{"formula": "trigonal NiYCsCl6", "sg": "P312, No. 149", "xc": "r2SCAN+U+rVV10 shifted to the HSE06 gap", "onset of direct absorption at 1 per μm [eV]": 4.99, "calculated onset above band gap [eV]": 0.33, "onset of direct absorption at 10 per μm [eV]": 5.06, "direct absorption at 589 nm [per μm]": 0.00, "efficiency of an ideal solar cell 0.5 μm thick by direct absorption [%]": 0.0}
{"formula": "Na3Li2IO6", "sg": "C2/m", "xc": "r2SCAN shifted to the HSE06 gap", "onset of direct absorption at 1 per μm [eV]": 4.98, "calculated onset above band gap [eV]": 0.76, "onset of direct absorption at 10 per μm [eV]": 5.53, "direct absorption at 589 nm [per μm]": 0.00, "efficiency of an ideal solar cell 0.5 μm thick by direct absorption [%]": 0.0}
{"formula": "triclinic N4H14S2O8", "sg": "P-1, No. 2", "xc": "r2SCAN+rVV10 shifted to the HSE06 gap", "onset of direct absorption at 1 per μm [eV]": 8.44, "calculated onset above band gap [eV]": 1.05, "onset of direct absorption at 10 per μm [eV]": 9.36, "direct absorption at 589 nm [per μm]": 0.00, "efficiency of an ideal solar cell 0.5 μm thick by direct absorption [%]": 0.0}
{"formula": "monoclinic BaNaB5O9", "sg": "P21/c, No. 14", "xc": "r2SCAN shifted to the HSE06 gap", "onset of direct absorption at 1 per μm [eV]": 7.11, "calculated onset above band gap [eV]": 0.37, "onset of direct absorption at 10 per μm [eV]": 8.19, "direct absorption at 589 nm [per μm]": 0.00, "efficiency of an ideal solar cell 0.5 μm thick by direct absorption [%]": 0.0}
{"formula": "monoclinic Cs4As2O7", "sg": "C2, No. 5", "xc": "r2SCAN shifted to the HSE06 gap", "onset of direct absorption at 1 per μm [eV]": 6.20, "calculated onset above band gap [eV]": 0.70, "onset of direct absorption at 10 per μm [eV]": 6.57, "direct absorption at 589 nm [per μm]": 0.00, "efficiency of an ideal solar cell 0.5 μm thick by direct absorption [%]": 0.0}
{"formula": "tetragonal K4GeBr6", "sg": "P4/mnc, No. 128", "xc": "r2SCAN+rVV10 shifted to the HSE06 gap", "onset of direct absorption at 1 per μm [eV]": 4.07, "calculated onset above band gap [eV]": 0.12, "onset of direct absorption at 10 per μm [eV]": 4.10, "direct absorption at 589 nm [per μm]": 0.00, "efficiency of an ideal solar cell 0.5 μm thick by direct absorption [%]": 0.0}
{"formula": "monoclinic Rb4I2BrCl", "sg": "P2/m, No. 10", "xc": "r2SCAN+rVV10 shifted to the HSE06 gap", "onset of direct absorption at 1 per μm [eV]": 4.92, "calculated onset above band gap [eV]": 0.07, "onset of direct absorption at 10 per μm [eV]": 6.02, "direct absorption at 589 nm [per μm]": 0.00, "efficiency of an ideal solar cell 0.5 μm thick by direct absorption [%]": 0.0}
{"formula": "RbBaGaF6", "sg": "P-31c", "xc": "r2SCAN shifted to the HSE06 gap", "onset of direct absorption at 1 per μm [eV]": 8.49, "calculated onset above band gap [eV]": 0.39, "onset of direct absorption at 10 per μm [eV]": 9.18, "direct absorption at 589 nm [per μm]": 0.00, "efficiency of an ideal solar cell 0.5 μm thick by direct absorption [%]": 0.0}